Compound & System & Method & Remark & Isotropic ⁶⁹Ga hyperfine coupling a [MHz] & Axial ⁶⁹Ga hyperfine coupling b (A∥ = a + 2b) [MHz] \\
\hline
GaN & antimony on the nitrogen site, charge +2, spin 1, about C1 symmetry, nucleus: Ga with 3 N at 1.89 to 1.92 Å and 1 Sb at 2.47 Å, 2.47 Å from the atom with the most spin & PBEsol on HSE06 geometries & the ground state is unsure; the isotropic part lacks core polarization & -23.4 & 10.4 \\